Simulation summary

According to DFT (PBEsol), R-niobium pentoxide (+1% biaxial strain in the (010) plane) has a direction-averaged hole mass mh (harmonic mean) of 1.960 m_0, a total energy per atom referenced to zero strain of 2.083 meV per atom and an average in-plane normal stress (+ tensile, − compressive) of 2.642 GPa.